{"formula": "rhombohedral hafnium zirconium carbide HfZr2C2", "sg": "R-3m", "xc": "GGA-PBEsol", "in-plane ρλ product [10⁻¹⁶ Ω m²]": 17.38, "ρλ product along [001] [10⁻¹⁶ Ω m²]": 41.87, "Poisson's ratio (Hill)": 0.258, "isotropic aggregate V_P [km s⁻¹]": 5.642, "S-wave velocity of the polycrystalline material [km s⁻¹]": 3.223, "Debye temperature (elastic) [K]": 432.4}
{"formula": "tetragonal scandium antimonide Sc2Sb", "sg": "P4/nmm", "xc": "r²SCAN", "electron-phonon resistivity at 300 K [μΩ·cm]": 47}